We ran SevenNet-l3i5 (machine-learned potential) on Zr₂CB (space group P4mm) and found that its mean atomic volume is 14 Å^3/atom.

When Lu2AlSn3O6 (space group C2/m) is calculated with MACE-MPA-0 (machine-learned potential), the mean atomic volume is 15 Å^3/atom.

When Ta5Rh2 (space group I4/mmm) is calculated with HISS, the mean atomic volume is 17 Å^3/atom.

When Zr5NbC2N4 (space group Amm2) is calculated with MACE-MPA-0 (machine-learned potential), the mean atomic volume is 13 Å^3/atom.

We ran r²SCAN on Sn2GeSi (space group Fmm2) (-1.5% biaxial strain in the (100) plane) and found that its mean atomic volume is 29 Å^3/atom.

We ran HSE06+D3 on 3R-MoSe₂ and found that its mean atomic volume is 20 Å^3/atom.

We ran PET-OMAD-S (machine-learned potential) on TiSiO4 (space group Cmmm) (at 15 GPa) and found that its mean atomic volume is 9 Å^3/atom.

We ran LDA on Ba₃InO (space group Pm3̄m) and found that its mean atomic volume is 31 Å^3/atom.

When Zn₅Se₄Te (space group I4̄m2) is calculated with PBEsol, the mean atomic volume is 23 Å^3/atom.

We ran PBEsol on Y2ScRh3Ni3In3 (space group Imm2) (-0.5% biaxial strain in the (010) plane) and found that its mean atomic volume is 17 Å^3/atom.

When Cs2K2OIBr (space group I4mm) is calculated with MACE-MPA-0 (machine-learned potential), the mean atomic volume is 40 Å^3/atom.

When AuAlS₂ (space group R3̄m) is calculated with MS-PBEl, the mean atomic volume is 20 Å^3/atom.

When Ca₂MgNP (space group P4/mmm) is calculated with LDA, the mean atomic volume is 18 Å^3/atom.

We ran PBEsol on Hg2PCl2 (space group C2/m) and found that its mean atomic volume is 23 Å^3/atom.

When RbF2 (space group I4/mmm) is calculated with HSE06, the mean atomic volume is 20 Å^3/atom.

When MoRuCoSi3 (space group Pmm2) is calculated with BEEF-vdW, the mean atomic volume is 15 Å^3/atom.

We ran PBEsol on Rb2AuCuSe2 (space group C2/m) (+1% uniaxial strain along [001]) and found that its mean atomic volume is 34 Å^3/atom.

When Zn2SeTe (space group R3m) is calculated with HISS, the mean atomic volume is 26 Å^3/atom.

When Cs₂GeCl₅Br (space group I4mm) is calculated with r²SCAN, the mean atomic volume is 32 Å^3/atom.

When Zr₃Ru (space group Immm) is calculated with PET-OMat-S (machine-learned potential), the mean atomic volume is 20 Å^3/atom.

When Sc₂S₃ (space group R3̄c) (ε_biax = +0.8% in the (112̄0) plane) is calculated with LDA, the mean atomic volume is 20 Å^3/atom.

When Pt7Ni2 (space group P-31m) (+2.4% biaxial strain in the (11-20) plane) is calculated with r²SCAN, the mean atomic volume is 15 Å^3/atom.

When Pb₃CdSn₂Se₆ (space group Amm2) is calculated with r²SCAN, the mean atomic volume is 28 Å^3/atom.

We ran PBEsol on Ba₂CaZn₃O₃S₃ (space group R3) (ε_biax = -1.5% in the (0001) plane) and found that its mean atomic volume is 19 Å^3/atom.